Simulation summary

non-crystalline InGaZnO4, Ga atom (neighbours O at 1.82, 1.84 and 1.87 Å; H at 1.59 Å; nearest metal In at 2.87 Å; 1.59 Å from the defect) at an O vacancy holding one H (charge -1; as H on metal; the missing O was bonded to 1 In, 2 Ga and 1 Zn; nearest metals Ga at 1.8 Å, Ga at 2.1 Å, In at 2.3 Å, Zn at 2.4 Å and In at 3.7 Å) by r2SCAN ΔSCF (remark: not checked against measurements; a learned potential made the glass; metals trap two of the electrons, and in HSE06 such forms are almost never as stable as charge +1; without the cell's charged background, about 0.2 eV higher per unit of positive charge) → Ga 2p binding energy relative to the average for gallium in the defect-free film -0.30 eV